Formula & Case & Method & Remark & Change in adsorption energy from the clean surface (positive if weaker) [eV] \\
\hline
CH$_3$O* on Mo(110) at an EtCp precoverage of 2.3 nm⁻² & 1.75 nm² cell & rev-vdW-DF2 & this method missed its lab check on clean surfaces; the clean surface's cell may differ in width & 0.45 \\
Ru(acac)2(CO)2 adsorbed on Ru(10-15) precovered with 1.2 acac per nm² & 1.69 nm² cell, acac: acetylacetonate & RPBE//rev-vdW-DF2 & the same calculation in rev-vdW-DF2 missed its lab check on clean surfaces; an adsorbed state may be short-lived; it binds differently on the clean surface & 2.07 \\